First-principles data

* Cu2IrMg in P4/mmm: HSE03 density of states within about 0.2 eV of the Fermi energy 0.446 states/eV per atom, average Fermi velocity 5.581 10⁵ m/s
* Al1 As1 In3 P2 Sb1 in P1, +2% uniaxial strain along [010], other dimensions held: r²SCAN E_strained − E_unstrained 3.074 meV per atom, stress along the uniaxial loading direction (positive for tension) 1.805 GPa
* Ga1 In1 S2 Se1 in Cm, +0.75% biaxial strain in the (001) plane: HSE06 theoretical energy gap 1.35 eV
* Be4 O1 Se3 in P4̄3m: LDA m_e* 0.43 mₑ